Q: What does PET-OMat-S+D3(BJ) (machine-learned potential) give for arsenic substituting for antimony (As_Sb) in Ga2AlPSb2 (Cm, no. 8) (substituted fraction x = 1/10)?
A: The substitution energy is -0.45 eV.

Task: estimate the r2SCAN result for Cd substituting for In in YTl2InBr6 (R3) (1 in 4).
Answer: substitution energy 0.95 eV

Q: What does SevenNet-0+D3(BJ) (machine-learned potential) give for Be substituting for Cu in stannite Cu2CdSiTe4 (I-42m) (1 in 8)?
A: The substitution energy is -0.27 eV.

Q: What does HSE06 give for Hf substituting for Nb in NbAu2 (I4/mmm) (1 in 9)?
A: The substitution energy is -1.12 eV.

Task: estimate the LDA result for bismuth substituting for silver (Bi_Ag) in Ag2O3 (Fdd2, no. 43) (substituted fraction x = 1/12) (remark: doubtful: it includes the strain energy of another functional's geometry).
Answer: substitution energy -2.58 eV

Q: What does LDA give for chlorine substituting for tellurium (Cl_Te) (site 2 of 5) in Pb8Sn2Se5Te5 (P1, no. 1) (substituted fraction x = 1/10) (remark: doubtful: it includes the strain energy of another functional's geometry)?
A: The substitution energy is -0.72 eV.

Q: What does PBEsol give for copper substituting for platinum (Cu_Pt) in Mg5YPt (Cmcm, no. 63) (substituted fraction x = 1/6)?
A: The substitution energy is 2.06 eV.

Task: estimate the HSE06 result for indium substituting for tin (In_Sn) (9-fold site) in Sr3Ga2Sn3 (P21/m, no. 11) (substituted fraction x = 1/12).
Answer: substitution energy 0.30 eV

Q: What does HSE06 give for Ru substituting for Ta in MgTa2O6 (P42/mnm) (1 in 8) (remark: doubtful: it includes the strain energy of another functional's geometry)?
A: The substitution energy is 7.63 eV.

Q: What does HSE06 give for carbon substituting for tin (C_Sn) (site 1 of 2) in Si2GeSn (R3m, no. 160) (substituted fraction x = 1/8) (remark: doubtful: it includes the strain energy of another functional's geometry)?
A: The substitution energy is 2.03 eV.

Task: estimate the vdW-DF2 result for lead substituting for copper (Pb_Cu) in LaCuZr2N4 (P21/m, no. 11) (substituted fraction x = 1/4) (remark: doubtful: it includes the strain energy of another functional's geometry).
Answer: substitution energy 3.18 eV

Q: What does PET-OMat-S (machine-learned potential) give for bismuth substituting for barium (Bi_Ba) in Ba2LaTaO6 (R-3, no. 148) (substituted fraction x = 1/6)?
A: The substitution energy is 5.48 eV.

Q: What does r2SCAN+SOC give for sulfur substituting for selenium (S_Se) in Zr5Pb3Se (P63/mcm, no. 193) (substituted fraction x = 1/4) (remark: doubtful: it includes the strain energy of another functional's geometry)?
A: The substitution energy is -0.85 eV.

Q: What does r2SCAN+rVV10 give for Te substituting for I in SbSI (C2/m) (1 in 12)?
A: The substitution energy is 1.72 eV.

Q: What does LDA give for chlorine substituting for sulfur (Cl_S) in InHS (P-1, no. 2) (substituted fraction x = 1/8) (remark: doubtful: it includes the strain energy of another functional's geometry)?
A: The substitution energy is 0.52 eV.

Q: What does PBEsol give for O substituting for P (site 3 of 3) in In2NP (Cm) (1 in 9)?
A: The substitution energy is -2.05 eV.

Q: What does WC give for phosphorus substituting for arsenic (P_As) (site 3 of 4) in In2Ga2Al3As7 (Cm, no. 8) (substituted fraction x = 1/14) (remark: doubtful: it includes the strain energy of another functional's geometry)?
A: The substitution energy is -0.19 eV.

Q: What does PBEsol give for carbon substituting for nitrogen (C_N) (next to 2 Ga and 2 In) in In3Ga2AlN6 (P2, no. 3) (substituted fraction x = 1/12) (remark: doubtful: it relaxed to a cell whose proportions differ from the given one's by over 8%)?
A: The substitution energy is 3.39 eV.

Task: estimate the PBEsol result for germanium substituting for phosphorus (Ge_P) (site 4 of 4) in InGa6P7 (P1, no. 1) (substituted fraction x = 1/21).
Answer: substitution energy 1.56 eV

Task: estimate the PET-MAD-S 1.6 (machine-learned potential) result for rubidium substituting for barium (Rb_Ba) in BaSrGe2 (Pmc21, no. 26) (substituted fraction x = 1/8).
Answer: substitution energy 1.33 eV

Q: What does mBEEF give for Li substituting for Ga in Hf5Ga (Cmmm) (1 in 6) (remark: doubtful: it includes the strain energy of another functional's geometry)?
A: The substitution energy is 1.97 eV.

Q: What does r2SCAN give for Mn substituting for Cu (site 1 of 3) in Sc2Cu4Ga3Al (P-4m2) (1 in 16)?
A: The substitution energy is 0.14 eV.

Q: What does r2SCAN give for Se substituting for As (next to 3 Ga and 1 In) in InGa3N2As2 (Pm) (1 in 8)?
A: The substitution energy is -0.54 eV.

Task: estimate the SevenNet-0 (machine-learned potential) result for iron substituting for nickel (Fe_Ni) in Pt3Ni2CuAl6 (P2/m, no. 10) (substituted fraction x = 1/4) (remark: doubtful: it relaxed to a cell whose proportions differ from the given one's by over 8%).
Answer: substitution energy 0.22 eV

Task: estimate the vdW-DF2 result for tellurium substituting for antimony (Te_Sb) in In3GaAs2Sb2 (Pmm2, no. 25) (substituted fraction x = 1/8) (remark: doubtful: it includes the strain energy of another functional's geometry).
Answer: substitution energy -0.35 eV

Q: What does rev-vdW-DF2 give for bromine substituting for fluorine (Br_F) (site 1 of 6) in MgScAg2F7 (Imm2, no. 44) (substituted fraction x = 1/28) (remark: doubtful: it includes the strain energy of another functional's geometry)?
A: The substitution energy is 2.36 eV.

Task: estimate the HSE06+D3(BJ) result for S substituting for Te (3-fold site) in rhombohedral Bi2Te3 (R-3m) (1 in 21).
Answer: substitution energy -0.14 eV

Task: estimate the r2SCAN+SOC result for S substituting for As (site 3 of 4) in Al4As3Sb (Cm) (1 in 12) (remark: doubtful: it includes the strain energy of another functional's geometry).
Answer: substitution energy 0.49 eV

Task: estimate the r2SCAN result for Y substituting for Sn in alpha-Sn (Fd-3m) (1 in 32) (remark: doubtful).
Answer: substitution energy 0.72 eV

Q: What does PBEsol give for nickel substituting for zinc (Ni_Zn) in Cu3Zn (P63/mmc, no. 194) (substituted fraction x = 1/6)?
A: The substitution energy is 0.40 eV.

Q: What does MACE-MPA-0 (machine-learned potential) give for nitrogen substituting for oxygen (N_O) (site 7 of 7) in CsHS2O7 (P-1, no. 2) (substituted fraction x = 1/28)?
A: The substitution energy is 3.22 eV.

Q: What does HSE06 give for titanium substituting for scandium (Ti_Sc) in Lu2ScAlO6 (C2/m, no. 12) (substituted fraction x = 1/4)?
A: The substitution energy is 1.38 eV.